Computed values

Compound; System; Theory; Remark; Bader charge on Ru in the ground state [e]; QTAIM charge of Ru in the presence of the core hole, including the hole's charge [e]
bare (0001)-oriented ruthenium surface; "surface Ru atom (bonded to 9 Ru, and to N of the adsorbate; level with the adsorbate-free surface's top heavy atom; one of 2 alike) beside the adsorbed product of the step NMe2* → MeN=CH2* + H* (earlier: NMe2 is adsorbed alone), coverage 0.99 per nm²"; r2SCAN on r2SCAN+rVV10 geometries; the product may have lower forms; 0.15; -0.15